DFT results

[MS-PBEl] TiTa2VC3 in R3m: density of states within about 0.4 eV of the Fermi level = 0.528 states/eV per atom
[HSE06 hybrid DFT] triclinic Hf4Zr3C2N5 in P1, neutral antisite Hf on the Zr sublattice (Hf_Zr) (site 2 of 3), 42 atoms per supercell: density of states within about 0.4 eV of the Fermi level = 0.232 states/eV per atom
[DFT (PBEsol)] Sr4Cu4Sc3AlN4 in I4mm: density of states within about 0.4 eV of the Fermi level = 0.305 states/eV per atom, shear modulus (Hill average) = 17.40 GPa, Young's modulus (Hill average) = 48.15 GPa, highest zone-centre vibration of the computed cell = 750.7 cm⁻¹, energy of mixing from SrCuAlN and SrCuScN in the P4/nmm structure = 1.886 meV/atom, Poisson's ratio (Hill average) = 0.384
[rVV10] tetragonal W3S2 (tungsten sulfide) in I4/mmm: density of states within about 0.4 eV of the Fermi level = 0.773 states/eV per atom
[optB88-vdW] cubic PdCuAl2 intermetallic in Fm-3m, Au at the Pd position (Au_Pd), 1 out of 8: density of states within about 0.4 eV of the Fermi level = 0.207 states/eV per atom
[DFT (PBEsol)] Ac2Cu2O5 in C2/m: density of states within about 0.2 eV of the Fermi level = 0.235 states/eV per atom, shear modulus (Hill average) = 49.25 GPa, Young's modulus (Hill average) = 129.8 GPa, Poisson's ratio (Hill average) = 0.318, longitudinal speed of sound in a polycrystal = 4.752 km/s, transverse speed of sound in a polycrystal = 2.456 km/s
[r2SCAN meta-GGA] tetragonal BaMnRhP2 (barium manganese rhodium phosphide) in I-4m2, Fe at the Mn position (Fe_Mn), 1 out of 5: substitution energy = 0.0 eV
[r2SCAN meta-GGA] Mg5PdAg4, (101) film, about 13 Å thick ({510} on the underlying cubic axes), with Li for the outermost Ag: work function = 3.3 eV
[DFT (PBEsol)] Sr4O3F2 in C2/m, (110) surface, 10.2 Å film: surface energy = 1.1 J/m²
[DFT (PBEsol)] hexagonal Mg2RuGa intermetallic in P63/mmc, (10-10) slab, 14.9 Å thin film: density of states within about 0.2 eV of the Fermi level = 0.598 states/eV per atom
[r2SCAN meta-GGA] CrAlF6 in R-3, (11-20) surface, 12.4 Å film: largest spin moment on one atom = 2.549 μB
[r2SCAN meta-GGA] Tl8S2TeSe in P-1: bulk modulus = 16 GPa